Simulation summary

| compound | space group | case | theory | remark | result |
|---|---|---|---|---|---|
| H_O (one H on an O site) in amorphous In-Ga-Zn oxide with In:Ga:Zn = 2:1:3 | - | EF − E_CBM = 0, vs. ½O2 and ½H2 | HSE06 | a learned potential made the glass; not checked against measurements; some of its traps are shallow in r2SCAN, and may ionise in a larger cell | formation energy standard deviation among defect sites, charge -1 0.57 eV |
| fluorinated (111)-oriented slab of bixbyite Y2O3 with 3.1 × 10¹⁴ fluorine atoms per cm² | - | reaction Y* + 3 F* + 3 Hhfac(g) → Y vacancy + Y(hfac)3(g) + 3 HF(g) at a top Y atom (originally bonded to 3 O and 3 F), 1.94 nm² slab cell | HSE06-D3(BJ)//r2SCAN+rVV10 | r2SCAN+rVV10 missed its lab check on which materials etch | total reaction energy per atom removed 6.67 eV |
| bcc Mo(110) / 4 atomic planes of W2N (fcc metal with ordered N in half of its octahedral holes)(001) / bcc Mo(110) junction | - | bottom layer first, near-coincidence cell with 8, 3 and 8 surface unit cells, strain no more than 2.6%, twist angles between neighbouring crystals' close-packed directions θ1 = 8°, θ2 = 8° | r²SCAN | an idealized interface; a layer is distorted or partly rebuilt; a lower structure may exist | interlayer gap between the lower Mo and the W2N 2.22 Å; shortest Mo-N contact at the bottom W2N-on-Mo interface 2.11 Å; shortest Mo-W contact at the bottom W2N-on-Mo interface 2.47 Å |
| gaseous HfF2(NMe2)2 | - | name: bis(dimethylamido)difluorohafnium | ωB97M-V//ωB97X-D3(BJ) | - | change in cation energy upon geometry optimization from the neutral structure -0.63 eV |
| HfSiO4 | I41/amd | vacancy of Hf, charge -3, spin 1/2, about Cs symmetry, nucleus: O with 1 Si at 1.69 Å and 1 Hf at 2.35 Å, with the most spin | HSE06 | this charge is never the stable one | ¹⁷O isotropic hyperfine coupling constant -39.0 MHz; oxygen-17 anisotropic hyperfine constant b, defined by A∥ = a + 2b -130 MHz; ¹⁷O quadrupolar coupling constant CQ -14.7 MHz; η_EFG 0.35; spin density integrated over the atom's Voronoi cell 0.884 electrons; integrated s spin density inside the atomic PAW sphere 0.011 electrons |
| reaction Mo(CH2CHCH2)Cp(CO)2* → Mo(CH2CHCH2)Cp(CO)* + CO* on Mo(321) | - | - | harmonic transition-state theory on optB88-vdW//rev-vdW-DF2 | the same calculation in rev-vdW-DF2 missed its lab check on barriers; the barrier may be far too high, as the path may not begin at the reactant's lowest pose | log10 of the rate constant of the forward reaction in s⁻¹ at 200 °C -1.4; log10 of the rate constant of the forward reaction in s⁻¹ at 300 °C 1.3; log10 of the rate constant of the forward reaction in s⁻¹ at 400 °C 3.2; base-10 logarithm of the per-site reverse rate constant in s⁻¹ at 300 °C and unit coverages -6.9; log10 of the fraction of gas-phase collisions with the surface that lead to reaction at 300 °C 0.0 |
| SiOCH model surface of methylated a-SiO2 (2.8 Si-CH3/nm², 1.4 OH/nm²) | - | reaction C-H* + RuO4 → C-(RuO4·H)* at a full inhibitor layer of 1,3-dimethylimidazol-2-ylidene (bound by IMe + H* → C5H9N2*; 0.7 per nm²), in-plane cell area 1.45 nm² | HSE06-D3(BJ)//r2SCAN+rVV10 | not checked against measurements; an unconfirmed saddle; one patch of a glass that a learned potential made; the slab may have a lower form | ΔETS (vs. separated reactants) 0.63 eV; activation energy from the adsorbed state 1.11 eV; ΔETS = ETS(with inhibitor) − ETS(without inhibitor), best site on each surface 0.03 eV |
| alpha-TeO2 | - | Mo_i center | r²SCAN | this charge state isn't settled | distance between Mo and its nearest neighbor O in the -1 charge state 1.90 Å; distance between Mo and its nearest neighbor O in the -3 charge state 2.08 Å |
| magnesium- and germanium-codoped wurtzite GaN, with 25% and 25% of cation sites occupied, respectively | - | zero pressure, one Ga24Mg12Ge12N48 SQS, single-domain state | HSE06 | the same calculation in r2SCAN+rVV10 missed its lab check | piezoelectric tensor component d33 3.8 pm/V; piezoelectric tensor component d31 -1.8 pm/V; piezoelectric tensor component d15 -3.1 pm/V; effective d33,f of a film clamped by its substrate, along c 2.81 pm/V |
| Br⁻ + ZrO⁺ ion-pair channel of gas-phase ZrOBr under electron impact | - | - | PBE0-D3(BJ)//ωB97X-D3(BJ) | not checked against measurements | thermodynamic threshold energy at 0 K 7.70 eV |
| amorphous HfO2 with 6.7 OH/nm² | - | reaction O-H* + MoCl5 → O-MoCl4* + HCl at a full inhibitor layer of (dimethylamino)trimethylsilane (bound by SiMe3(NMe2) + H* → SiC3H9* + C2H7N; 2.5 per nm²), less one molecule per cell,, 1.19 nm² supercell, gas pressure 10 Pa | transition-state theory on HSE06-D3(BJ)//r2SCAN+rVV10 | not checked against measurements; from a constrained structure, not a true saddle; one patch of a glass that a learned potential made; the true top may be higher; with estimated vibrations | log10 of the site-normalized net reaction rate in s⁻¹ at 250 °C, with competing channels neglected -7.9; log10 of the site-normalized net reaction rate in s⁻¹ at 400 °C, with competing channels neglected -3.2; log10 of the site-normalized net reaction rate in s⁻¹ at 550 °C, with competing channels neglected -0.3 |
| the gas-phase dissociative electron attachment e⁻ + C2F5CH=CH2 → CF3CF2CHCH + H⁻ | - | parent molecule: 3,3,4,4,4-pentafluoro-1-butene | r2SCAN-D4//ωB97X-D3(BJ) | not checked against measurements | thermodynamic threshold energy at 0 K 3.89 eV |
| hydroxylated monoclinic-phase ZrO2 (001), bridging OH site density 7.5 per nm² | - | reaction O-H* + O-Hf(NEtMe)3* → (O)2Hf(NEtMe)2* + HNEtMe (later ligand exchange; following O-H* + Hf(NEtMe)4 → O-Hf(NEtMe)3* + HNEtMe; the grafted Hf is bonded to two O and one OH of the surface), in-plane supercell area 1.07 nm² | RPBE//r2SCAN+rVV10 | not checked against measurements | reaction energy ΔEr to the isolated products -1.15 eV; reaction energy to the separated products at the best site found -1.15 eV; ΔE_rxn (adsorbed products, before desorption) -0.93 eV; desorption energy E_des (gaseous product) -0.22 eV |
| SnCl4 on clean NiAl(110) | - | coverage 1.08 per nm², reacted: split into SnCl3 (on Al and Ni) and Cl (on Al and Ni), 1 Sn-Cl bond opened | rev-vdW-DF2 | the same calculation in r2SCAN+rVV10 missed its lab check; other products may be lower | adsorption energy of the reacted state relative to the gas-phase molecule (negative if exothermic) -3.46 eV |
| gas-phase dissociative electron attachment e⁻ + Cu(acac)(PF3) → Cu(PF3)⁻ + acac | - | acac: acetylacetonato | PBE0-D3(BJ)//ωB97X-D3(BJ) | not checked against measurements | thermodynamic threshold energy at 0 K 3.02 eV |
| amorphous InGaZnO4 with 6.9 OH groups/nm² | - | N atom (bonded to 2 C and Si, and to Zn of the surface) of intact adsorbed SiMe2(NMe2)2, surface coverage 0.86 nm⁻² | HSE06 ΔSCF on r2SCAN+rVV10 geometries | its lab check passed, but had no case like this; one small patch, and a learned potential made the glass; the surface is metastable, as it has a lower form; a bond of the surface opens | N 1s core-electron binding energy (CEBE) from the adsorbate-free substrate's vacuum level on a scale anchored to one measured line 404.10 eV |
| quartz-type GeO2 | - | P_O center | HSE06 | an unsure finite-size correction; a charge may not be stable; the host's gap may be too narrow; not checked against measurements | (5+/4+) thermodynamic transition level above the valence band edge 1.30 eV; (5+/4+) thermodynamic transition level below the conduction band edge 4.56 eV |
| lone F adatom on pristine Si(100) (asymmetric dimers, p(2×2) periodicity) | - | - | transition-state theory on PBEsol | the same calculation in r2SCAN+rVV10 missed its lab check on barriers; the prefactor is assumed, and may be tenfold off | jump rate per path along the easiest diffusion direction at 25 °C 2.9e-11 s⁻¹; jump rate per path along the easiest diffusion direction at 100 °C 1.8e-06 s⁻¹; jump rate per path along the easiest diffusion direction at 250 °C 0.55 s⁻¹; jump rate per path along the easiest diffusion direction at 400 °C 650 s⁻¹ |
| ferroelectric orthorhombic phase of HfO2 with 6.25% Si on cation sites, the dopants filling neighbouring cation layers perpendicular to [010] one after another | - | unstressed Hf30Si2O64 supercell, single-domain, long axis labelled 1, positive 3 along the polarization relative to the fluorite parent phase | GGA-PBEsol | not checked against measurements; linear only in small strains | elastic stiffness C11 311 GPa; elastic stiffness C22 386 GPa; elastic stiffness C33 388 GPa; elastic stiffness C23 138 GPa; elastic stiffness C13 101 GPa; elastic stiffness C12 136 GPa |
| Al(CH3)3* → Al(CH3)2* + CH3* on the Al/Sc-terminated Al3Sc(111) surface with 16.4 preadsorbed Al atoms/nm² | - | slab cell with a surface area of 1.16 nm² | harmonic transition-state theory on r2SCAN+rVV10//rev-vdW-DF2 | the same calculation in rev-vdW-DF2 missed its lab check on clean surfaces' barriers; the surface itself rearranges; only an estimate, as no saddle converged | log10 of the fraction of gas-phase collisions with the surface that lead to reaction at 300 °C 0.0 |
| the aqueous equilibrium [B(OH)3] + H2O ⇌ [B(OH)4]⁻ + H⁺ | - | - | r2SCAN-D4/SMD//B3LYP-D4 with 12 explicit outer waters | the same calculation in ωB97M-V/SMD missed its lab check; the method's mean absolute error on like measurements is 2.6 log units | negative base-10 logarithm of the acid dissociation constant at 25 °C 6.3 |
| electron-attachment-induced fragmentation of vapor-phase WSCl into WS⁻ and neutral Cl | - | - | ωB97M-V//ωB97X-D3(BJ) | not checked against measurements; includes a large, rough spin-orbit shift; a ground state's spin is unsure | thermodynamic threshold energy at 0 K 3.05 eV |
| C3H4N2 binding to [Cr(H2O)6]³⁺ in water (giving [Cr(C3H4N2)(H2O)5]³⁺ + H2O) | - | ligand, in any protonation state: pyrazole | ωB97M-V/SMD//B3LYP-D4 with no outer waters | this method missed its lab check; the method's mean absolute error on like measurements is 8.1 log units | common logarithm of the equilibrium binding constant at 25 °C 4.0; standard free energy of reaction (ΔG°_r, 25 °C) -22.8 kJ mol⁻¹ |
| breaking of the Si-N bond in a cluster model of SiCN, Si(CH3)2(NH2)-NHSiH3, on reaction with HF2⁻ in the aqueous phase | - | 3 additional explicit water molecules, 1 M etchant, associative mechanism | ωB97M-V/C-PCM//B3LYP-D4 | this method missed its lab check; in ωB97M-V/SMD it lies below a neighboring minimum, so is no barrier from that side | relative Gibbs energy of TS2 (2 H transfers, 25 °C, separated reactants = 0) 73.1 kJ mol⁻¹; Gibbs energy of the third activated complex (breaking of the Si-N bond and transfer of H) minus that of the separated reactants at 25 °C 68.8 kJ mol⁻¹ |
| freestanding (111)-oriented Hf0.5Zr0.5O2 thin film 5 cation layers thick, cut from the ferroelectric orthorhombic Pca2_1 phase | - | polar axis along c, alternating Hf and Zr planes, 2 H2O adsorbed per 45 Å² surface cell on each side | r2SCAN+rVV10 | not checked against measurements; includes the effect of the field from its faces' net charge | excess normal force per unit width per face along the 7.14 Å cell edge (positive in tension) -0.63 N/m; excess in-plane normal force per unit width per face perpendicular to the 7.14 Å cell edge (positive in tension) 0.20 N/m; excess shear stress per face along the 7.14 Å cell edge (absolute value) 0.38 N/m |
| GaAs (F-43m) with C on 6.25% of the As sites (1.4×10²¹ cm⁻³) | - | periodic array of neutral dopants, at the undoped r2SCAN lattice, no spin-orbit coupling | HSE06 on r2SCAN geometries | not checked against measurements | number of free holes contributed by each dopant atom 1; calculated EC − EV of the undoped host 1.300 eV |
| amorphous Al2O3 with 7.2 OH/nm² | - | reaction O-H* + HfCl4 → O-HfCl3* + HCl at a full inhibitor layer of ethanol (bound by EtOH + OH* → C2H5O* + H2O; 5.4 per nm²), less one molecule per cell,, in-plane cell area 1.11 nm² | r2SCAN+rVV10 | not checked against measurements; one patch of a glass that a learned potential made; the slab has a lower form | ΔETS (vs. separated reactants) -0.54 eV; activation energy from the adsorbed state 0.96 eV; ΔETS = ETS(with inhibitor) − ETS(without inhibitor), best site on each surface 1.15 eV; reaction energy with the products still adsorbed, referenced to the separated reactants -0.56 eV; overall reaction energy, separated reactants to separated products -0.85 eV |
| α-Ga2O3 | R-3c | Mo_Ga center, defect charge +3, concentration 1e20 cm⁻³, carrier-phonon scattering not included | PBEsol (partly with r2SCAN force constants) + T-matrix and Boltzmann transport | the same calculation in r2SCAN missed its lab check on dopants that give free carriers; the defect's scattering is probably a little low; the change in the bonds probably reaches beyond the atoms calculated | avg. phonon-defect relaxation rate 1/τ_def (f = 1.5 THz) 5.5 ns⁻¹; avg. phonon-defect relaxation rate 1/τ_def (f = 2 THz) 26 ns⁻¹; avg. phonon-defect relaxation rate 1/τ_def (f = 3 THz) 170 ns⁻¹; avg. phonon-defect relaxation rate 1/τ_def (f = 4 THz) 120 ns⁻¹; avg. phonon-defect relaxation rate 1/τ_def (f = 6 THz) 140 ns⁻¹; avg. phonon-defect relaxation rate 1/τ_def (f = 8 THz) 140 ns⁻¹ |
| bare RuAl(110) | - | C atom (bonded to 2 C and 2 Co) of intact adsorbed dicobalt hexacarbonyl tert-butylacetylene, coverage 1.00 per nm² | r2SCAN on r2SCAN+rVV10 geometries | at best metastable, as a reacted form is lower | Q_Bader of C (ground state) -0.17 e; final-state Bader charge of C, including the core-hole charge -1.18 e; Bader electrons gained by the adsorbate upon core-hole creation (overestimates the charge transfer) 0.90 |
| Pd at the (10-12)[1-210] symmetric tilt grain boundary of hcp Ru | - | substitutional at a Ru site 1.3 Å from the GB plane, one solute per 0.69 nm² | r²SCAN | this method missed its lab check | E_seg relative to a substitutional site in bulk Ru (negative if bound) -0.14 eV |
| Ta(NtBu)(NEt2)3 adsorbed on fluorinated wurtzite ZnO(10-10), with 11.9 F per nm² | - | not dissociated, surface concentration 0.50E14 cm-2 | r2SCAN+rVV10 | the surface is metastable, as it has a lower form; a bond of the surface opens | shortest adsorbate–surface Ta–F distance 2.19 Å; shortest adsorbate–surface N–Zn distance 1.95 Å; largest Ta-N bond length change upon adsorption 0.248 Å; largest C-N bond length change upon adsorption 0.040 Å; largest C-H bond length change upon adsorption 0.011 Å |
| α-AlF3(01-12) with a single AlF3 ad-unit | - | added Al atom (originally bonded to 5 F) carrying 3 HCOO (the surface has 3 F fewer), 1.92 nm² slab cell | r2SCAN+rVV10 | a state may be metastable | Bader charge of the Al atom 2.63 e; total Bader charge of the ligands -2.55 e; outward relaxation of the Al atom 0.68 Å; minimum Al-surface bond length 1.81 Å; number of remaining Al–surface bonds 2 |